Within r2SCAN, the Co-Ni-Sn compound Co2NiSn6 (Immm, no. 71) is found to have a magnetic moment of 0.00 μ_B/atom.
Within r²SCAN+rVV10, Ag12 Cd5 Hf1 Se12 Sn5 Tc1 Te12 (C2, no. 5) is found to have a volumetric mass density of 5.97 g/cc, an energy above the convex hull of competing phases of 133 meV per atom, a cohesive energy of 3.15 eV atom⁻¹ and a DOS at E_F of 0.00 per eV per atom.
Within r²SCANh, Ge1 Hf16 Mg15 N32 (P-4m2, no. 115) is found to have a volume of 11.2 Å^3/atom.
Within r²SCAN+rVV10, Mg10 Sb2 Te7 (001) (I-4m2, no. 119) is found to have a surface formation energy of 0.58 J/m².